amorphous InGaZnO4 of low density (4.75 g/cm³), Ga atom (bonded to 4 O; 3.60 Å from the defect) at interstitial H (charge +1; as a hydroxyl; nearest metals Ga at 2.6 Å, In at 2.8 Å, Ga at 2.9 Å, Zn at 3.0 Å and Zn at 3.4 Å); r2SCAN (remark: such values missed their lab check; a learned potential made the glass; the sign means little, as η is near 1); ⁷¹Ga quadrupole coupling C_Q (eQV_zz/h) 14.3 MHz; asymmetry parameter of the nuclear quadrupole interaction 0.97